Calculated properties

Formula & Space group & System & Theory & Remark & Surface energy [J/m²] \\
\hline
Mg6Pt & Cmcm & (111) surface & r²SCAN & - & 0.9 \\
RhPt3Sb8 & P2/m & (10-2) surface & r2SCAN+rVV10 & - & 1.3 \\
tetragonal BaLaPb & I4/mmm, #139 & (001) surface & r²SCAN & - & 0.3 \\
tetragonal TiTaAl6 & P4/mmm, #123 & (112) surface & r²SCAN & - & 1.7 \\
tetragonal MnIrO4 & I4_1md, #109 & (101) surface & r²SCAN & may be polar & 1.9 \\
rhombohedral YNbNi2Sn2 & R3m, #160 & (01-12) surface, NM calculation & r²SCAN & - & 1.7 \\
monoclinic Sr3Al2Ge4 & C2/m, #12 & (10-1) surface & r²SCAN & - & 0.7 \\
tetragonal Zr4AlGe & I422, #97 & (101) surface & r²SCAN & - & 1.9 \\
orthorhombic Mn3Ni5 & Cmmm, #65 & (001) surface & r²SCAN & - & 2.4 \\
MgIr2 & P63/mmc & (20-23) surface & r²SCAN & - & 2.0 \\
monoclinic ordered SiTe0.5S0.5 & Pm, #6 & (001) surface & r2SCAN+rVV10 & - & 0.3 \\
Hf3Ni3Sb4 & I-43d & (321) surface, no spin & r²SCAN & perhaps lowered by a distortion & 1.4 \\